DFT results

triclinic CsAg2PuBr6 [No. 2]
functional: r2SCAN+U
sizes of spin moments (with spin-orbit coupling, Pu): 4.65 μB
net spin moment (with spin-orbit coupling): 4.85 μB per formula unit

hexagonal K3Ge2Nb3O13 [No. 189]
functional: r2SCAN shifted to the HSE06 gap
refractive index at long wavelengths: 2.02
electronic permittivity: 4.06
refractive index at 589 nm: 2.08
birefringence at long wavelengths: 0.103
birefringence at 589 nm: 0.130
Abbe number: 21

monoclinic CsNH2SO3 [No. 14]
functional: r2SCAN
energy above hull: 60 meV/atom
cohesive energy: 3.95 eV/atom
density: 3.21 g/cm³

tetragonal YCoPdSi2 [No. 119]
functional: r2SCAN
bulk modulus: 137 GPa